When the reaction Ru(EtCp)2 → C14H17Ru* + H* (by C-H scission; Ru(EtCp)2 = bis(ethylcyclopentadienyl)ruthenium) on bare WC(0001), ending in W (0.88 nm² cell) is calculated with optB88-vdW//r²SCAN+rVV10 (remark: not checked against measurements), the ΔEr for forming the adsorbed products from the non-interacting reactants is -3.42 eV. We ran r2SCAN on Ni at the Rh/α-Al2O3 coincidence phase boundary, (111) plane of Rh against the Al-terminated (0001) plane of α-Al2O3 (substituting on the most compressed Rh site, one solute atom per 0.75 nm², matched at 3:1 surface cells, rotated by 30°, Al2O3 strained by -2.2% and -2.2%) (remark: not checked against measurements; an idealized interface, with no sites tried inside the Al2O3; the cell's two interfaces act on each other across the thin layer; the host has moments that may be an artifact) and found that its solute segregation energy, referenced to a substitutional site in bulk Rh (negative values favour segregation) is -0.26 eV. We ran harmonic transition-state theory on r²SCAN+rVV10//rev-vdW-DF2 on the reaction IrO(MeCp)* → IrO* + (MeCp)* on Ir(211) (remark: the same calculation in rev-vdW-DF2 missed its lab check on barriers) and found that its log10 of the rate constant of the forward reaction in s⁻¹ at 200 °C is 11.1, its log10 of the rate constant of the forward reaction in s⁻¹ at 300 °C is 11.4, its log10 of the rate constant of the forward reaction in s⁻¹ at 400 °C is 11.6 and its common logarithm of the rate constant of the back reaction in s⁻¹ per site, at 300 °C and unit coverages is 2.1. We ran r²SCAN+rVV10 on the etch step (*Ge)2Si(OH)2 + H2O(g) + H2O(g) → (*Ge)Si(OH)3 + *GeH + H2O(g) (H2O breaking the Si-Ge back bond, with a second H2O as the proton's relay; once the site has reacted with 1 H2O) on Si0.5Ge0.5(100)-(2×1), with one H on each dimer atom (at the Si that starts bonded to O at 1.64, O at 1.65, Ge at 2.38 and Ge at 2.39 Å, whose 2.38 Å bond breaks, 1.22 nm² cell) (remark: one random arrangement of the alloy) and found that its newly formed Si–O bond distance in the product state is 1.64 Å and its newly formed Ge–H bond distance in the product state is 1.54 Å. When the removal of one chlorine atom from an isolated NbFCl3 molecule to leave NbFCl2 is calculated with B2GP-PLYP-D3(BJ)//ωB97X-D3(BJ) (remark: not checked against measurements), the bond dissociation energy D_0 is 4.09 eV. We ran r²SCAN + a wind-force scattering model on the jump of one host Si atom into a neighboring Si vacancy in CaSi2 in R-3m (3.87 Å jump with fractional vector 0, 1, 0, from the 6c Si site whose nearest neighbor is Si at 2.43 Å to an equivalent one) (remark: this method missed its lab check; the scattering model may not suit this case; may be far off, as the crystal has few carriers; the jump passes through an intermediate minimum) and found that its electron-wind parameter K = ρZ_wind for I ∥ jump vector, counted negative when the wind drives the atom along the electron flow is -231 uOhm cm. We ran r²SCAN+rVV10//rev-vdW-DF2 on the dissociation of adsorbed BN into B and N adatoms on Si-terminated IrSi(011) (lattice constants b < a < c) (remark: not checked against measurements) and found that its energy of reaction with all species adsorbed separately is 2.46 eV. When t-phase HfO2 (P42/nmc) with 6.25% In (cation-site basis) and 1.56% compensating O vacancies (O-site basis) (clamped to the polar phase's (001) plane at 0% biaxial strain, in its own lowest orientation, one quasi-random Hf30In2O63 cell) is calculated with r²SCAN+rVV10 (remark: this method missed its lab check; the tetragonal cell is distorted, and is tetragonal only on average), the average clamped static dielectric constant is 29.6, the static κ normal to the film at fixed strain, in-plane fourfold axis is 34.9, the smallest principal static relative permittivity, strain-clamped is 18.7, the middle principal static relative permittivity at fixed strain is 34.3 and the highest principal static k value at fixed strain is 35.8. We ran rev-vdW-DF2 on the band of the antisymmetric Si-Cl stretch of Cl bonded to Si (mixed with the skeletal bend at Si bonded to three Cl and O; 2 modes per cell) at the reacting site after the step Hf-O-H* + SiCl4 → Hf-O-SiCl3* + HCl (earlier: HfCl4 binds at O-H and loses Cl as HCl, then H2O replaces the grafted group's Cl with OH, releasing HCl (three times)) on hydroxylated α-cristobalite SiO2(101) (single silanols, 4.9 OH/nm²) (1.6 nm² cell) (remark: such values missed their lab check in r2SCAN+rVV10; the product may have lower forms) and found that its intensity-weighted centroid of the harmonic frequencies is 579 cm⁻¹. We ran r²SCAN+rVV10 on rescaled r²SCAN geometries on P in an interstitial position (P_i) in copper dialuminide in I4/mcm (most stable site, P taken from PH3 with release of H2) (remark: not checked against measurements) and found that its E_sol (no ZPE) is 0.96 eV and its zero-point-corrected dissolution energy (zero-point term from r²SCAN) is 0.78 eV. We ran r²SCAN+rVV10 on wurtzite GaN with Sc on 25% of the cation sites ((0001) film at +3% biaxial strain, one quasi-random Ga36Sc12N48 cell, uniform polarization reversal through the layered hexagonal structure) and found that its Ps along c (ΔP/2) is 106.5 μC/cm², its average relative displacement of anions and cations on polarization reversal is 1.048 Å and its path-averaged Z* per anion is -3.14 e. When lone titanium atom on a free-standing one-layer 1H-MoS2 membrane with one missing S atom in the top face is calculated with rev-vdW-DF2 on r²SCAN+rVV10 geometries (remark: not checked against measurements; the top is a crossing of two electronic states; assumes that the spin changes freely), the permeation barrier through the sheet from the upper side, relative to the adsorption site where the atom lands is 4.77 eV and the crossing barrier from the lower face to the upper face, with the landed adatom as initial state is 2.36 eV. When an O atom (bonded to 3 In; 3.52 Å from the defect) at an O vacancy holding one H (charge -1; as H on metal; the missing O was bonded to 4 In; nearest metals In at 1.7 Å, In at 1.9 Å, In at 2.2 Å, In at 3.1 Å and In at 3.7 Å) in amorphous In-Ga-Zn oxide (In:Ga:Zn = 10:1:1) is calculated with LAK on r²SCAN geometries (remark: such values missed their lab check; a learned potential made the glass; it may ionize in a larger cell; metals trap two of the electrons, and in HSE06 such forms are almost never as stable as charge +1), the nuclear quadrupole coupling constant C_Q of ¹⁷O is 4.10 MHz. We ran B2GP-PLYP-D3(BJ)//ωB97X-D3(BJ) on ion-pair dissociation of gaseous AsF into As⁺ and F⁻ by electron impact (remark: not checked against measurements; an atom's spin-orbit lowering may be too small) and found that its thermochemical threshold at 0 K is 10.50 eV. When a surface Si atom (bonded to 3 Co and 2 Si, and to Cl and Mo of the adsorbate; 0.1 Å above the adsorbate-free surface's top heavy atom) beside intact adsorbed MoO2Cl2 on CoSi2(111) without adsorbates, its outer trilayer consisting of one Co plane between two Si planes (coverage 0.91 per nm²) is calculated with r²SCAN ΔSCF on r²SCAN+rVV10 geometries (remark: its lab check passed, but had no case like this; partly dissociated, with a bond stretched by over 18%), the Si 2p3/2 core-level binding energy relative to EF (calibrated against one experimental peak) is 99.71 eV, the ΔBE(Si 2p3/2) vs. the substrate peak is 0.32 eV, the Si 2p3/2 initial-state shift vs. the substrate line is 0.29 eV and the core-hole screening contribution to the Si 2p3/2 BE shift relative to the substrate signal is 0.03 eV. We ran HSE06 on t-phase HfO2 (P42/nmc) with 6.25% Yb (cation-site basis) and 1.56% compensating O vacancies (O-site basis) (stress-free, one quasi-random Hf30Yb2O63 cell) (remark: the same calculation in r2SCAN+rVV10 missed its lab check; the tetragonal cell is distorted, and is tetragonal only on average; functionals disagree widely) and found that its average clamped static dielectric constant is 35.4, its smallest principal static relative permittivity, strain-clamped is 20.3, its middle principal static relative permittivity at fixed strain is 37.3 and its highest principal static k value at fixed strain is 48.6. We ran r²SCAN ΔSCF on r²SCAN+rVV10 geometries on a W atom (in F5W; bonded to 5 F, and to Si of the surface) of reacted WF6 (split into F5W (on Si) and F (on Si)) on bare NiSi(010), in the setting Pnma, whose b is the shortest axis (coverage 0.89 per nm²) (remark: its lab check passed, but had no case like this; the thin slab distorts; the surface is metastable, as it has a lower form; its calibration, in a metal, may not carry over; other products may be lower; less sure for a transition metal in a compound) and found that its W 4f7/2 core-level binding energy relative to EF (calibrated against one experimental peak) is 33.77 eV. When an O atom (neighbours In at 2.10 Å (which has 4 O), In at 2.12 Å (5 O), In at 2.21 Å (5 O); 2.67 Å from the defect) at an O vacancy holding one H (charge +1; as H on metal; the missing O was bonded to 3 In; nearest metals In at 2.2 Å, In at 2.2 Å, In at 2.3 Å, In at 3.8 Å and In at 3.8 Å) in am-In2O3 is calculated with LAK ΔSCF on r²SCAN geometries (remark: not checked against measurements; a learned potential made the glass; without the cell's charged background, about 0.2 eV higher per unit of positive charge), the O 1s core-level shift (CLS) from the mean O binding energy in the pristine film is 0.02 eV. When a substitutional nitrogen impurity (N_O) in amorphous InGaZnO4 (at an O site originally bonded to Ga at 1.93 Å, Zn at 1.95 Å, Ga at 1.97 Å) is calculated with HSE06 (relaxed in HSE06) (remark: a learned potential made the glass; not checked against measurements, and a related check on crystals missed; one site in one model), the O vacancy filling energy relative to ½N2 (q = 0 empty, q = -1 filled, EF at the CBM, negative if exothermic) is 0.66 eV and the O vacancy filling energy relative to ½N2 (q = +2 empty, q = -1 filled, EF at the CBM, negative if exothermic) is 1.73 eV. When the reaction [C6H6N]* + HfCl4 → Cl* + [C6H6N]HfCl3 at a full inhibitor layer of aniline (bound by aniline + OH* → C6H6N* + H2O; 2.7 per nm²) on Mo native oxide, modeled as a-MoO3 with 4.1 OH/nm² (1.46 nm² cell) is calculated with r²SCAN+rVV10 (remark: not checked against measurements; from a constrained structure, not a true saddle; one patch of a glass that a learned potential made; the products lie above the transition state), the ETS relative to the separated reactants is 0.35 eV. When a polar o-phase (Pca21) ZrO2 (111) film with 5 layers of metal ions and vacuum on both sides (polar axis c, 1×2 cell, with 1 × (OH⁻ added on the positive face and H⁺ added on the negative face) per 92 Å² cell) is calculated with r²SCAN+rVV10 (remark: not checked against measurements), the mean cation Bader charge QB in cation layer 1 from the positively polarised surface is 2.65 e, the mean cation Bader charge QB in cation layer 2 from the positively polarised surface is 2.68 e, the mean cation Bader charge QB in cation layer 3 from the positively polarised surface is 2.69 e, the mean cation Bader charge QB in cation layer 4 from the positively polarised surface is 2.69 e and the mean cation Bader charge QB in cation layer 5 from the positively polarised surface is 2.65 e. We ran r²SCAN-D4//ωB97X-D3(BJ) on the removal of one fluorine atom from an isolated TiOF2 molecule to leave TiOF (remark: not checked against measurements; an electronic state is unsure) and found that its bond dissociation energy D_0 is 6.47 eV. We ran PBE0-D3(BJ)//ωB97X-D3(BJ) on the gas-phase dissociative electron attachment e⁻ + SiMe2(OiPr) → SiMe(OiPr) + CH3⁻ (remark: not checked against measurements) and found that its thermochemical threshold at 0 K is 2.39 eV. When the first intermediate of the wet-etch step in which aqueous H3PO4 breaks the Si-N bond of the silicon nitride cluster Si(NHSiH3)(NH2)2-NH2 (3 further explicit waters, etchant at 1 mol/L, associative path; at this point: adduct) is calculated with ωB97M-V/SMD//B3LYP-D4, the Si(central)–N(leaving) Wiberg index is 0.45, the net atomic charge of the silicon centre from intrinsic atomic orbitals is 1.72 e, the IAO charge on the leaving N is -0.77 e and the Wiberg bond index of the newly formed Si–O bond is 0.42.